Calculated properties

Compound & Symmetry & Case & Theory & Remark & Result \\
\hline
Al$_{3}$C$_{3}$Sc & R3m & - & r2SCAN & - & elastic shear modulus 136 GPa; Young's modulus 323 GPa \\
Cu16Se3S5 & P1 & - & r2SCAN & - & mass density 5.88 g/cm^3; energy above the lowest-energy combination of other phases 47 meV/atom; cohesive energy 3.68 eV atom⁻¹ \\
ZrSb2 & I4/mcm & - & PBEsol & - & formation enthalpy -0.61 eV atom⁻¹ \\
Au$_{2}$CuTi$_{3}$ & P2$_{1}$/m & - & r2SCAN & - & magnetic moment 0.00 μB per atom \\
M-type HoO$_{4}$Ta & - & (0 1 0) surface & r2SCAN & 4f levels left out & ionization potential 7.95 eV \\
Na4Sn3GeP4 & R3m & - & r²SCAN+rVV10 & - & elastic shear modulus 16 GPa; Young's modulus 42 GPa \\
F$_{12}$PdV$_{2}$ & P$\bar{1}$ & - & r²SCAN+U+rVV10 & - & interlayer slip barrier per unit area 7.13 meV/Å^2 \\
Ag$_{22}$Cu$_{8}$MoTa$_{8}$Te$_{40}$Ti & P$\bar{4}$ & - & r2SCAN & - & mass density 6.37 g/cm^3; energy above the lowest-energy combination of other phases 5 meV/atom; cohesive energy 3.52 eV atom⁻¹ \\
Ba$_{3}$Ge$_{2}$MgO$_{8}$ & P$\bar{3}$ & - & r2SCAN & - & energy above the lowest-energy combination of other phases 6 meV/atom \\
B$_{2}$CoHfO$_{6}$ & R$\bar{3}$ & - & HSE06 & - & volume 9.9 Å³ per atom \\
Ga$_{5}$HfIr & P4/mmm & - & r2SCAN & - & magnetic moment 0.00 μB per atom \\
AuPdPt & P$\bar{3}$m1 & - & r2SCAN & - & formation enthalpy -0.02 eV atom⁻¹ \\
Al$_{2}$SnTe & I$\bar{4}$2d & neutral aluminum monovacancy (V$_{Al}$) & r²SCAN+rVV10 & - & change in total supercell magnetisation on introducing a vacancy 0.00 μ_B \\
AlBaP$_{3}$Th & Cmcm & elements: metals & r2SCAN & - & lowest energy change on exchanging the positions of two dissimilar atoms 2.74 eV \\
Ba$_{2}$GaO$_{6}$Sb & Fm$\bar{3}$m & (1 0 0) surface & r2SCAN & may be polar & surface energy σ 1.21 J/m² \\
MoN$_{8}$Ti$_{7}$ & Fm$\bar{3}$m & (1 0 0) surface & the study of adsorption in BEEF-vdW (on RPBE's structures) & - & standard deviation of the chlorine adsorption energy over the BEEF-vdW ensemble 0.21 eV \\
AgAl$_{8}$O$_{48}$Y$_{23}$ & P1 & - & HSE06 & - & calculated bandgap energy 2.11 eV \\
LaRh$_{2}$Y & Amm2 & - & r2SCAN & - & volume 22.3 Å³ per atom \\
ordered Ta$_{2}$Se$_{0.5}$S$_{0.5}$ & P4mm & - & r²SCAN+rVV10 & - & mass density 12.93 g/cm^3; energy above the lowest-energy combination of other phases 30 meV/atom; cohesive energy 7.14 eV atom⁻¹; density of states at the Fermi energy 0.59 per eV per atom \\
AlO$_{4}$Sb & I4$_{1}$md & - & r²SCAN+rVV10 & - & mass density 5.80 g/cm^3; energy above the lowest-energy combination of other phases -110 meV/atom; cohesive energy 5.37 eV atom⁻¹ \\
ScCu4Al & F-43m & - & LDA & - & formation enthalpy -0.32 eV atom⁻¹ \\
Ge$_{2}$Rh$_{2}$Th & I4/mmm & (1 0 3) surface & r2SCAN & - & workfunction 4.07 eV \\
C$_{9}$U$_{4}$Zr$_{5}$ & C2/m & (1 0 $\bar{2}$) surface & r2SCAN & - & surface energy σ 1.89 J/m² \\
zincblende Ge$_{0.5}$Si$_{0.5}$ & - & - & r2SCAN & - & mass density 3.92 g/cm^3; energy above the lowest-energy combination of other phases 14 meV/atom; cohesive energy 4.26 eV atom⁻¹ \\